Computed values

| Crystal | Case | Theory | Remark | Formation energy (E_F = E_g/2) [eV] | Thermodynamically stable charge state at E_F = E_VBM + E_g/2 [e] | ΔE_f(q = +2) with the Fermi energy at the VBM [eV] | ΔE_f(q = +1) with the Fermi energy at the VBM [eV] | ΔE_f(q = 0) with the Fermi energy at the VBM [eV] |
|---|---|---|---|---|---|---|---|---|
| magnesium oxide | Hf substitutional on Mg (Hf_Mg), each chemical potential set to the energy per atom of the pure element | hybrid DFT (HSE06) | a hybrid suits this metal reservoir poorly; not checked against measurements | -0.66 | 2 | -7.20 | -1.67 | 4.69 |